First-principles data

When AlZn2CuTe4 in I-42m, No. 121 is calculated with Boltzmann equation in r2SCAN+rVV10, the off-diagonal share of the lattice thermal conductivity at 300 K from r2SCAN Boltzmann transport is 0.84 %, the κ_L anisotropy (max/min) at 300 K from the r²SCAN phonon BTE is 1.03, the κ_lat along the lowest-conductivity axis (T = 300 K, BTE, r²SCAN) is 12.28 W m-1 K-1, the average relative linewidth ⟨Γ/ω⟩ at 300 K from the r2SCAN phonon Boltzmann equation is 1.00 % and the r²SCAN+rVV10 κ_l,avg at T = 300 K is 12.5 W m-1 K-1.

We ran Boltzmann equation in r2SCAN on CaTi2SnO6 in Amm2 and found that its off-diagonal share of the lattice thermal conductivity at 300 K from r2SCAN Boltzmann transport is 9.19 %, its κ_ph anisotropy (most conductive over least conductive direction) at T = 300 K in r2SCAN is 2.02, its lowest directional κ_L at 300 K (r2SCAN) is 3.36 W m-1 K-1, its mean fractional phonon linewidth ⟨Γ/ω⟩ at T = 300 K from r²SCAN is 2.5 % and its average κ_L at 300 K (BTE, r2SCAN) is 5.20 W m-1 K-1.

When Ag2InGaSe4 in I-4 is calculated with Boltzmann equation in r2SCAN, the off-diagonal share of the lattice thermal conductivity at 300 K from r2SCAN Boltzmann transport is 16.43 %, the κ_L anisotropy (max/min) at 300 K from the r²SCAN phonon BTE is 1.09, the κ_lat along the lowest-conductivity axis (T = 300 K, BTE, r²SCAN) is 0.64 W m-1 K-1, the average relative linewidth ⟨Γ/ω⟩ at 300 K from the r2SCAN phonon Boltzmann equation is 5.89 %, the average κ_L at 300 K (BTE, r2SCAN) is 0.68 W m-1 K-1 and the r2SCAN orientationally averaged lattice thermal conductivity κ_lat for 20 nm grains at 300 K is 0.424 W m-1 K-1.

We ran Boltzmann equation in r2SCAN on 14H-SiC and found that its off-diagonal share of the lattice thermal conductivity at 300 K from r2SCAN Boltzmann transport is 0.52 %, its average relative linewidth ⟨Γ/ω⟩ at 300 K from the r2SCAN phonon Boltzmann equation is 0.14 % and its orientationally averaged κ_lat at 300 K from r2SCAN is 339.11 W m-1 K-1. In the lab, SiC (6H, P63mc) shows a thermal conductivity of 4.9 W/(cm K) (293 K, doping 1e17 cm-3).

When ScBiS3 in P2_1/m, No. 11 is calculated with Boltzmann equation in r2SCAN+D4, the off-diagonal share of the lattice thermal conductivity at 300 K from r2SCAN Boltzmann transport is 3.40 %, the average κ_L at 300 K (BTE, r2SCAN) is 4.46 W m-1 K-1, the mode-averaged phonon linewidth normalized by frequency at 300 K in r2SCAN with van der Waals corrections is 1.9 %, the κ_lat along the lowest-conductivity axis (T = 300 K, BTE, r²SCAN) is 1.24 W m-1 K-1 and the ratio of the largest to the smallest principal lattice thermal conductivity at 300 K in r2SCAN with van der Waals interactions is 5.52.

When rocksaline MoMgN2 is calculated with Boltzmann equation in r2SCAN+rVV10, the off-diagonal share of the lattice thermal conductivity at 300 K from r2SCAN Boltzmann transport is 0.22 %, the κ_L anisotropy (max/min) at 300 K from the r²SCAN phonon BTE is 2.20, the κ_lat along the lowest-conductivity axis (T = 300 K, BTE, r²SCAN) is 32.18 W m-1 K-1, the average relative linewidth ⟨Γ/ω⟩ at 300 K from the r2SCAN phonon Boltzmann equation is 0.39 %, the average κ_L at 300 K (BTE, r2SCAN) is 57.99 W m-1 K-1 and the average κ_lat (r2SCAN+vdW, 300 K, grain size 20 nm) is 13.92 W m-1 K-1.

When Ca2ZrTiGe2O10 in P-1 is calculated with Boltzmann equation in r2SCAN, the off-diagonal share of the lattice thermal conductivity at 300 K from r2SCAN Boltzmann transport is 18.82 %, the κ_L anisotropy (max/min) at 300 K from the r²SCAN phonon BTE is 1.54, the κ_lat along the lowest-conductivity axis (T = 300 K, BTE, r²SCAN) is 2.50 W m-1 K-1, the average relative linewidth ⟨Γ/ω⟩ at 300 K from the r2SCAN phonon Boltzmann equation is 3.25 %, the average κ_L at 300 K (BTE, r2SCAN) is 3.27 W m-1 K-1 and the r2SCAN orientationally averaged lattice thermal conductivity κ_lat for 20 nm grains at 300 K is 2.13 W m-1 K-1.

When SnCaO3 in R-3, No. 148 is calculated with Boltzmann equation in r2SCAN+rVV10, the off-diagonal share of the lattice thermal conductivity at 300 K from r2SCAN Boltzmann transport is 2.18 %, the κ_L anisotropy (max/min) at 300 K from the r²SCAN phonon BTE is 1.44, the κ_lat along the lowest-conductivity axis (T = 300 K, BTE, r²SCAN) is 10.15 W m-1 K-1, the average relative linewidth ⟨Γ/ω⟩ at 300 K from the r2SCAN phonon Boltzmann equation is 1.44 % and the r²SCAN+rVV10 κ_l,avg at T = 300 K is 13.1 W m-1 K-1. When SnCaO3 (Pnma) is measured, the thermal conductivity is 0.0333 W/(cm K) (338.6 K, specimen density 5.08 g/cm3, 0.57% water absorption).